Calculated properties

Within hybrid DFT (HSE06), the GaMg2Ca3 (100) surface (Cmmm) (8.0 Å film) (remark: doubtful: it includes the strain energy of another functional's geometry) is found to have a surface energy per unit area of 0.64 J/m².
the Sn2SSe2Te (110) surface (Imm2) (10.9 Å film) was studied in DFT (PBEsol), where its surface energy per unit area equals 0.28 J/m².
the Cr5Mo4 (110) surface (I4/mmm) (18.9 Å film) was studied in HSEsol (remark: doubtful: it includes the strain energy of another functional's geometry), where its surface energy per unit area equals 3.35 J/m².
Within PET-MAD-S 1.6 (machine-learned potential), the PtRuP (110) surface (F-43m) (11.8 Å film) is found to have a surface energy per unit area of 1.87 J/m².
the Ir3Se2Te4 (110) surface (C2/m) (11.6 Å film) was studied in N12 (remark: doubtful: it includes the strain energy of another functional's geometry), where its surface energy per unit area equals 1.02 J/m².
Within DFT (r2SCAN), the (100) surface of NbMo (P4/nmm) (4.5 Å film) is found to have a surface energy per unit area of 2.65 J/m².
Within MACE-MPA-0 (machine-learned potential), the TaKO3 (11-20) surface (R-3) (10.9 Å film) is found to have a surface energy per unit area of 0.42 J/m².
the RuTa2 (001) surface (I4/mmm) (19.3 Å film) was studied in WC (remark: doubtful: it includes the strain energy of another functional's geometry), where its surface energy per unit area equals 3.74 J/m².
Within DFT (PBEsol), the Sn4Ir (100) surface (P4/nbm) (6.3 Å film) is found to have a surface energy per unit area of 0.69 J/m².
Within DFT (PBEsol), the Mo5Ta2 (101) surface (I4/mmm) (9.4 Å film) is found to have a surface energy per unit area of 3.73 J/m².
Within PBEsol+U, the (100) surface of ScInCrF6 (C2) (11.6 Å film) (remark: doubtful: it includes the strain energy of another functional's geometry) is found to have a surface energy per unit area of 0.46 J/m².
the Sr2SbSnP (010) surface (P2_1/m) (17.6 Å film) was studied in optB88-vdW (remark: doubtful: it includes the strain energy of another functional's geometry), where its surface energy per unit area equals 0.68 J/m².
Within PET-OMat-S (machine-learned potential), the AlZnCuPd (110) surface (F-43m) (6.3 Å film) is found to have a surface energy per unit area of 1.09 J/m².
the RuCrNbTa (110) surface (P4mm) (4.4 Å film) was studied in DFT (PBEsol), where its surface energy per unit area equals 2.81 J/m².
Within DFT (PBEsol), the AlPd4 (001) surface (P2_13) (6.6 Å film) is found to have a surface energy per unit area of 1.85 J/m².
the PtRb2Te2 (100) surface (Immm) (8.0 Å film) was studied in DFT (r2SCAN), where its surface energy per unit area equals 0.70 J/m².